DFT results

crystal, system, method, remark, "enthalpy minus the summed enthalpies of the isolated reactants, all at 298 K [kJ/mol]"
the product complex of the gas-phase protolysis Hf(N(CH3)2)4 + (CH3)2NNH2 → Hf(CH3N(CH3)NH)(N(CH3)2)3 + HN(CH3)2, singlet, ωB97M-V//ωB97X-D3(BJ), not checked against measurements, -94.7
TaH4(CH3O)···AlH2(CH3O) product complex formed by gas-phase ligand exchange between TaH3(CH3O)2 and AlH3, singlet, ωB97M-V//ωB97X-D3(BJ), not checked against measurements, -144.0